Computed values

Formula; Space group; System; Functional; Remark; Result
LaPtGe3; I4mm, No. 107; -; DFT (LDA); -; formation energy from the elements -0.81 eV/atom
TiIrAgAl6; P4mm, No. 99; lattice parameters set to TiIrCuAl6 values; DFT (PBEsol); -; calculated VBM–CBM gap 0.00 eV
SiGeTe2I2; P-1; -; BEEF-vdW; -; ΔE_mix vs. C2/m SiTeI and C2/m GeTeI 1.462 meV atom⁻¹
Cd3Be3S2Se4; P3m1, No. 156; -; DFT (PBEsol); doubtful; "ε∞ (isotropic average) 6.648; direction-averaged n(0) 2.578"